Compound & Symmetry & Method & Formation energy [eV/atom] \\
\hline
trigonal MnTi$_{2}$S$_{6}$ & P-3m1 & r2SCAN+rVV10 & -1.28 \\